Simulation summary

## YFe5 [P6/mmm]
r2SCAN meta-GGA results
N(E) within ~0.2 eV of E$_{F}$: 0.677 states/eV per atom
spin polarisation in the vicinity of the Fermi level: -36.85 %
maximum site-projected spin moment: 2.545 μ_B

## RhCoAl2 [P4/mmm], +1.5% uniaxial strain along [100]
GGA-PBE results
N(E) within ~0.2 eV of E$_{F}$: 0.394 states/eV per atom
average Fermi velocity: 3.670 10⁵ m/s
E(ε) − E(0): 2.318 meV per atom
uniaxial stress σ (positive in tension): 3.999 GPa

## trigonal TaNb$_{2}$N$_{3}$ [P$\bar{3}$m1]
vdW-DF results
N(E) within ~0.2 eV of E$_{F}$: 0.457 states/eV per atom

## Pb2TiMnO6 [P4/mmm], -1.6% uniaxial strain along [110]
DFT-LDA results
N(E) within ~0.2 eV of E$_{F}$: 0.153 states/eV per atom
spin polarisation in the vicinity of the Fermi level: 81.37 %
maximum site-projected spin moment: 2.534 μ_B
E(ε) − E(0): 2.583 meV per atom
uniaxial stress σ (positive in tension): -4.436 GPa